{"compound": "tetragonal LaY2Bi2", "space_group": "P4/mbm", "method": "r²SCAN+rVV10", "⟨V_Bader⟩(La) [Å3]": 31.6, "⟨V_Bader⟩(Y) [Å3]": 20.0, "⟨V_Bader⟩(Bi) [Å3]": 41.5}
{"compound": "tetragonal CrCo2Pt9", "space_group": "P4/mmm", "method": "r2SCAN", "⟨V_Bader⟩(Cr) [Å3]": 9.4, "⟨V_Bader⟩(Co) [Å3]": 9.8, "⟨V_Bader⟩(Pt) [Å3]": 16.2}
{"compound": "Ba2ZrVS6", "space_group": "Fm-3m", "method": "r2SCAN", "⟨V_Bader⟩(Ba) [Å3]": 26.3, "⟨V_Bader⟩(Zr) [Å3]": 12.1, "⟨V_Bader⟩(V) [Å3]": 8.9, "⟨V_Bader⟩(S) [Å3]": 26.6}
{"compound": "Mn(SO4)2", "space_group": "P-1", "method": "r²SCAN+U+rVV10", "⟨V_Bader⟩(Mn) [Å3]": 6.7, "⟨V_Bader⟩(S) [Å3]": 3.6, "⟨V_Bader⟩(O) [Å3]": 14.2}